Computed values

Compound & Symmetry & System & Method & Result \\
\hline
Cr4TaTi & F-43m, No. 216 & - & HSE & N(E) within ~0.2 eV of EF 0.396 states/eV per atom \\
MgCuAl & P-62m & - & r²SCAN & N(E) within ~0.2 eV of EF 0.325 states/eV per atom \\
C2YZr & P4/mmm, No. 123 & - & vdW-DF-cx & N(E) within ~0.2 eV of EF 0.422 states/eV per atom; ⟨vF⟩ 6.286 10⁵ m/s \\
AuCCrSc2 & P4/mmm, No. 123 & at 4 GPa & BLYP & N(E) within ~0.2 eV of EF 0.623 states/eV per atom; spin polarisation near the Fermi level 8.42 % \\